At the RPBE-D3//r2SCAN+rVV10 level, NH2 adsorbed on Si(100)-(2×1), with one Cl on each dimer atom (coverage 0.85 per nm², reacted: its N on 2 Si, inserted into a surface bond, and in the surface 1 Si-Si bond opened) (remark: not checked against measurements; electrons probably enter the slab's conduction band, so it's sensitive to the cell and method; other products may be lower) shows a reactive adsorption energy from the gas (negative if exothermic) of -2.20 eV.